Simulation summary

## Sr2CoGe2O7 (C2/c)
PBEsol+DMFT at 600 K, paramagnetic results
largest single-axis instantaneous local moment from dynamical mean-field theory: 2.88 μB
max. long-lived local moment m_z (DMFT, PM phase): 2.90 μB
paramagnetic bandgap E_g calculated with DMFT: 3.3 eV